First-principles data

Formula, Theory, E_singlet − E_triplet [eV]
"NV in diamond (charge state −1, cap: Si, back: Si, strain: (0, 0, −1)%, ¹³C abundance: 1%, ²⁹Si abundance: 10%)", r2SCAN with broken-symmetry determinants, 0.12
"NV⁻ in 3C-SiC with cap Ge+Ge and back C at (−2, −2, −0.5)% strain", r2SCAN with broken-symmetry determinants, 0.11
"3C-SiC:NV⁻ (side Sn, back Sn, strain ε = (+1.2%, +0.6%, 0%), ¹³C = 5.82%, ²⁹Si = 1%)", r2SCAN with broken-symmetry determinants, 0.11